DFT results

## Pca2₁ HfO2 with 6.25% La on cation sites, compensated by vacancies on 1.56% of O sites, single-domain (111) epitaxial film at +2% in-plane biaxial strain, single Hf30La2O63 SQS, 1 ∥ long axis, 3 ∥ polarization defined relative to the fluorite phase
r2SCAN results
remark: not checked against measurements
elastic constant C44: 80 GPa
elastic constant C55: 47 GPa
elastic constant C66: 94 GPa

## Pca2₁ ZrO2 with 6.25% La on cation sites, compensated by vacancies on 1.56% of O sites, single-domain (001) epitaxial film at -2% in-plane biaxial strain, single Zr30La2O63 SQS, 1 ∥ long axis, 3 ∥ polarization defined relative to the fluorite phase
r²SCAN+rVV10 results
remark: not checked against measurements
elastic constant C44: 80 GPa
elastic constant C55: 81 GPa
elastic constant C66: 124 GPa

## polar Pca2₁ phase of Hf0.5Zr0.5O2 with 12.5 cat.% Ce, single-domain (111) epitaxial film at -2% in-plane biaxial strain, single Hf14Zr14Ce4O64 SQS, 1 ∥ long axis, 3 ∥ polarization defined relative to the fluorite phase
r²SCAN+rVV10 results
remark: not checked against measurements
elastic constant C44: 86 GPa
elastic constant C55: 88 GPa
elastic constant C66: 125 GPa

## polar orthorhombic (Pca21) ZrO2, single-domain (001) epitaxial film at +1% in-plane biaxial strain, 1 ∥ long axis, 3 ∥ polarization defined relative to the fluorite phase
LDA results
remark: not checked against measurements
elastic constant C44: 85 GPa
elastic constant C55: 89 GPa
elastic constant C66: 122 GPa

## polar orthorhombic HfO2 (S.G. 29, Pca21), 3.12% O site vacancies, uncompensated, Hf32O62 cell, single-domain (001) film at -2% equibiaxial strain, index 1 for the long axis and 3 for the direction of polarization with respect to fluorite
r2SCAN results
remark: not checked against measurements
elastic constant C44: 100 GPa
elastic constant C55: 105 GPa
elastic constant C66: 155 GPa

## polar orthorhombic (Pca21) ZrO2 with Ti on 12.5% of the cation sites, (001) film at 0% biaxial strain, one quasi-random Zr28Ti4O64 cell, single domain, axis 1 the long one and 3 along the polarization as counted from fluorite
LDA results
remark: not checked against measurements
elastic constant C44: 81 GPa
elastic constant C55: 83 GPa
elastic constant C66: 125 GPa

## Pca2₁ Hf0.5Zr0.5O2 with 18.8% Al on cation sites, compensated by vacancies on 4.69% of O sites, no applied stress, random alloy modelled by one Hf13Zr13Al6O61 SQS, single-domain, axis convention: 1 the longest axis, 3 parallel to P on the fluorite-referenced branch
r²SCAN+rVV10 results
remark: not checked against measurements
elastic constant C44: 80 GPa
elastic constant C55: 70 GPa
elastic constant C66: 91 GPa

## Pca2₁ HfO2 with 6.25% Gd on cation sites, compensated by vacancies on 1.56% of O sites, single-domain (111) epitaxial film at +3% in-plane biaxial strain, single Hf30Gd2O63 SQS, 1 ∥ long axis, 3 ∥ polarization defined relative to the fluorite phase
PBEsol results
remark: not checked against measurements
elastic constant C44: 72 GPa
elastic constant C55: 21 GPa
elastic constant C66: 77 GPa

## polar orthorhombic (Pca21) HfO2, stress-free, single domain, axis 1 the long one and 3 along the polarization as counted from fluorite
r²SCAN+rVV10 results
remark: not checked against measurements
elastic constant C44: 99 GPa
elastic constant C55: 100 GPa
elastic constant C66: 143 GPa

## Pca2₁ ZrO2 with 3.12% Ba on cation sites, compensated by vacancies on 1.56% of O sites, single-domain (001) epitaxial film at -2% in-plane biaxial strain, single Zr31BaO63 SQS, 1 ∥ long axis, 3 ∥ polarization defined relative to the fluorite phase
r2SCAN results
remark: not checked against measurements
elastic constant C44: 87 GPa
elastic constant C55: 89 GPa
elastic constant C66: 127 GPa

## polar orthorhombic (Pca21) HfO2 with Er on 6.25% of the cation sites and compensating vacancies on 1.56% of the O sites, (001) film at 0% biaxial strain, one quasi-random Hf30Er2O63 cell, single domain, axis 1 the long one and 3 along the polarization as counted from fluorite
PBEsol results
remark: not checked against measurements
elastic constant C44: 85 GPa
elastic constant C55: 81 GPa
elastic constant C66: 119 GPa

## polar orthorhombic (Pca21) Hf0.5Zr0.5O2 with La on 6.25% of the cation sites and compensating vacancies on 1.56% of the O sites, (111) film at -1% biaxial strain, one quasi-random Hf15Zr15La2O63 cell, single domain, axis 1 the long one and 3 along the polarization as counted from fluorite
PBEsol results
remark: not checked against measurements
elastic constant C44: 83 GPa
elastic constant C55: 78 GPa
elastic constant C66: 111 GPa

## polar orthorhombic Pca21 phase of HfO2 in which yttrium replaces 12.5% of the cations, filling consecutive cation planes normal to c one at a time, and 3.12% of the oxygen atoms are removed for charge balance, zero stress, Hf28Y4O62 supercell, single domain, axis 1 ∥ long axis, axis 3 ∥ P (fluorite reference)
HSE06 results
remark: not checked against measurements; a more distorted form of the stress-free polar phase is lower
elastic constant C44: 86 GPa
elastic constant C55: 77 GPa
elastic constant C66: 108 GPa

## HfO2 in the polar orthorhombic Pca2_1 structure with Zr replacing 25% of the cations, the dopants filling adjacent (001) cation planes of the polar phase in turn, zero stress, Hf24Zr8O64 supercell, single domain, axis 1 ∥ long axis, axis 3 ∥ P (fluorite reference)
r2SCAN results
remark: not checked against measurements
elastic constant C44: 95 GPa
elastic constant C55: 91 GPa
elastic constant C66: 134 GPa

## polar orthorhombic HfO2 (S.G. 29, Pca21), 1.56% O site vacancies, uncompensated, Hf32O63 cell, single-domain (001) film at -2% equibiaxial strain, index 1 for the long axis and 3 for the direction of polarization with respect to fluorite
r²SCAN+rVV10 results
remark: not checked against measurements
elastic constant C44: 103 GPa
elastic constant C55: 111 GPa
elastic constant C66: 160 GPa

## Pca2₁ HfO2 with 18.8% Sb on cation sites, compensated by vacancies on 4.69% of O sites, no applied stress, random alloy modelled by one Hf26Sb6O61 SQS, single-domain, axis convention: 1 the longest axis, 3 parallel to P on the fluorite-referenced branch
LDA results
remark: not checked against measurements
elastic constant C44: 80 GPa
elastic constant C55: 64 GPa
elastic constant C66: 103 GPa

## Pca2₁ ZrO2 with 6.25% Sc on cation sites, compensated by vacancies on 1.56% of O sites, single-domain (111) epitaxial film at 0% in-plane biaxial strain, single Zr30Sc2O63 SQS, 1 ∥ long axis, 3 ∥ polarization defined relative to the fluorite phase
r²SCAN+rVV10 results
remark: not checked against measurements
elastic constant C44: 81 GPa
elastic constant C55: 81 GPa
elastic constant C66: 115 GPa

## polar Pca2₁ phase of HfO2 with 6.25 cat.% Ti, single-domain (111) epitaxial film at -3% in-plane biaxial strain, single Hf30Ti2O64 SQS, 1 ∥ long axis, 3 ∥ polarization defined relative to the fluorite phase
r2SCAN results
remark: not checked against measurements
elastic constant C44: 97 GPa
elastic constant C55: 104 GPa
elastic constant C66: 148 GPa

## polar orthorhombic (Pca21) HfO2 with Ba on 3.12% of the cation sites and compensating vacancies on 1.56% of the O sites, (111) film at -3% biaxial strain, one quasi-random Hf31BaO63 cell, single domain, axis 1 the long one and 3 along the polarization as counted from fluorite
PBEsol results
remark: not checked against measurements
elastic constant C44: 90 GPa
elastic constant C55: 96 GPa
elastic constant C66: 129 GPa

## polar orthorhombic (Pca21) HfO2 with Gd on 12.5% of the cation sites and compensating vacancies on 3.12% of the O sites, stress-free, one quasi-random Hf28Gd4O62 cell, single domain, axis 1 the long one and 3 along the polarization as counted from fluorite
PBEsol results
remark: not checked against measurements
elastic constant C44: 74 GPa
elastic constant C55: 54 GPa
elastic constant C66: 99 GPa

## polar Pca2₁ phase of Hf0.5Zr0.5O2 with 6.25 cat.% Ce, no applied stress, random alloy modelled by one Hf15Zr15Ce2O64 SQS, single-domain, axis convention: 1 the longest axis, 3 parallel to P on the fluorite-referenced branch
r²SCAN+rVV10 results
remark: not checked against measurements
elastic constant C44: 90 GPa
elastic constant C55: 89 GPa
elastic constant C66: 126 GPa

## polar orthorhombic (Pca21) Hf0.5Zr0.5O2 with Y on 12.5% of the cation sites and W on 6.25% of the cation sites, no applied stress, random alloy modelled by one Hf13Zr13Y4W2O64 SQS, single-domain, axis convention: 1 the longest axis, 3 parallel to P on the fluorite-referenced branch
PBEsol results
remark: not checked against measurements
elastic constant C44: 78 GPa
elastic constant C55: 72 GPa
elastic constant C66: 107 GPa

## polar orthorhombic (Pca21) ZrO2 with Al on 12.5% of the cation sites and Nb on 12.5% of the cation sites, stress-free, one quasi-random Zr24Al4Nb4O64 cell, single domain, axis 1 the long one and 3 along the polarization as counted from fluorite
PBEsol results
remark: not checked against measurements
elastic constant C44: 66 GPa
elastic constant C55: 47 GPa
elastic constant C66: 85 GPa

## polar orthorhombic (Pca21) ZrO2 with Y on 12.5% of the cation sites and Ta on 12.5% of the cation sites, no applied stress, random alloy modelled by one Zr24Y4Ta4O64 SQS, single-domain, axis convention: 1 the longest axis, 3 parallel to P on the fluorite-referenced branch
HSE06 results
remark: not checked against measurements
elastic constant C44: 84 GPa
elastic constant C55: 70 GPa
elastic constant C66: 113 GPa

## polar orthorhombic ZrO2 doped with 6.25% Al (cation-site basis) with both compensating (1.56%) and uncompensated (1.56%) vacancies on the O sites, no applied stress, random alloy modelled by one Zr30Al2O62 SQS, single-domain, axis convention: 1 the longest axis, 3 parallel to P on the fluorite-referenced branch
r²SCAN+rVV10 results
remark: not checked against measurements
elastic constant C44: 69 GPa
elastic constant C55: 49 GPa
elastic constant C66: 101 GPa

## Pca2₁ Hf0.5Zr0.5O2 with 18.8% Eu on cation sites, compensated by vacancies on 4.69% of O sites, no applied stress, random alloy modelled by one Hf13Zr13Eu6O61 SQS, single-domain, axis convention: 1 the longest axis, 3 parallel to P on the fluorite-referenced branch
r2SCAN results
remark: not checked against measurements; the polar phase is strongly distorted; a more distorted form of the stress-free polar phase is lower
elastic constant C44: 61 GPa
elastic constant C55: 63 GPa
elastic constant C66: 77 GPa

## Sn-doped, O-deficient polar orthorhombic Pca2_1 ZrO2 with Sn on 3.12% of cation sites and uncompensated vacancies on 3.12% of O sites, no applied stress, random alloy modelled by one Zr31SnO62 SQS, single-domain, axis convention: 1 the longest axis, 3 parallel to P on the fluorite-referenced branch
HSE06 results
remark: not checked against measurements
elastic constant C44: 84 GPa
elastic constant C55: 74 GPa
elastic constant C66: 107 GPa

## Pca2₁ ZrO2 with 6.25% Y on cation sites, compensated by vacancies on 1.56% of O sites, single-domain (001) epitaxial film at -2% in-plane biaxial strain, single Zr30Y2O63 SQS, 1 ∥ long axis, 3 ∥ polarization defined relative to the fluorite phase
r²SCAN+rVV10 results
remark: not checked against measurements
elastic constant C44: 85 GPa
elastic constant C55: 86 GPa
elastic constant C66: 128 GPa

## Pca2₁ ZrO2 with 6.25% Sr on cation sites and compensating vacancies on 3.12% of O sites, dopants filling adjacent cation planes perpendicular to the b axis in turn, zero stress, Zr30Sr2O62 supercell, single domain, axis 1 ∥ long axis, axis 3 ∥ P (fluorite reference)
r²SCAN+rVV10 results
remark: not checked against measurements
elastic constant C44: 82 GPa
elastic constant C55: 70 GPa
elastic constant C66: 100 GPa

## polar orthorhombic (Pca21) Hf0.5Zr0.5O2 with Pb on 3.12% of the cation sites and compensating vacancies on 1.56% of the O sites, stress-free, one quasi-random Zr16Hf15PbO63 cell, single domain, axis 1 the long one and 3 along the polarization as counted from fluorite
PBEsol results
remark: not checked against measurements
elastic constant C44: 83 GPa
elastic constant C55: 82 GPa
elastic constant C66: 114 GPa

## polar orthorhombic (Pca2_1) Hf0.5Zr0.5O2, Gd on 3.12% of cation sites, Sc on 3.12% of cation sites, compensating O vacancies on 1.56% of O sites, no applied stress, random alloy modelled by one Hf15Zr15GdScO63 SQS, single-domain, axis convention: 1 the longest axis, 3 parallel to P on the fluorite-referenced branch
LDA results
remark: not checked against measurements
elastic constant C44: 85 GPa
elastic constant C55: 86 GPa
elastic constant C66: 121 GPa

## Pca2₁ HfO2 with 9.38% Be on cation sites, compensated by vacancies on 4.69% of O sites, no applied stress, random alloy modelled by one Hf29Be3O61 SQS, single-domain, axis convention: 1 the longest axis, 3 parallel to P on the fluorite-referenced branch
LDA results
remark: not checked against measurements; the polar phase is strongly distorted; a more distorted form of the stress-free polar phase is lower
elastic constant C44: 66 GPa
elastic constant C55: 64 GPa
elastic constant C66: 88 GPa